First-principles data

| formula | space group | system | functional | electron affinity [eV] |
|---|---|---|---|---|
| orthorhombic Al2SSe2 (010) | Imm2 | d_slab = 11.3 Å | HISS | 3.61 |